{"formula": "α-quartz SiO2", "case": "Cr interstitial migration, path: the lowest for long-range travel along one line, charge 0", "xc": "hybrid DFT (HSE06)", "remark": "a rival form or path lies close; the supercell may bias an open shell's anisotropy; not checked against measurements", "minimum eigenvalue of ΔP_ij = P_ij(saddle) − ⟨P_ij(ground state)⟩, averaged over orientations, P being the elastic dipole tensor (positive for expansion) [eV]": -9.0, "second-largest eigenvalue of the migration dipole tensor P_sad − ⟨P_gs⟩, ground state averaged over its orientations, positive sign for dilation [eV]": -0.2, "max. principal value of the migration dipole tensor, transition state minus orientational average of the ground state (> 0 for expansion) [eV]": 0.9}
{"formula": "pair of neutral Sr and Os atoms in vacuum", "case": "ΔE = E_pair − ΣE_atom, lowest electronic state identified", "xc": "scalar-relativistic LDA", "remark": "not checked against measurements", "V(r = 0.35 Å) [eV]": 9753.1, "V(r = 0.4 Å) [eV]": 6703.8, "V(r = 0.45 Å) [eV]": 4713.7, "V(r = 0.5 Å) [eV]": 3338.4, "V(r = 0.6 Å) [eV]": 1760.9, "V(r = 0.7 Å) [eV]": 1006.4}
{"formula": "wurtzite CdSe", "sg": "P63mc, hexagonal", "case": "point defect W_i, chemical potentials referenced to the elemental phases", "xc": "rev-vdW-DF2 with HSE06 band edges", "remark": "a lower state may be missing; an unsure finite-size correction; not checked against measurements", "E_form (E_F at midgap) [eV]": 4.15, "energetically most favorable charge state, Fermi level halfway between VBM and CBM [e]": 3}
{"formula": "reaction CpH* → (Cp)* + H* on Si-terminated MnP-type RhSi(011) (axes b < a < c)", "xc": "rev-vdW-DF2", "remark": "this method missed its lab check", "forward activation barrier from the adsorbed reactant [eV]": 1.07, "transition-state energy relative to the gas-phase reactant [eV]": -0.70}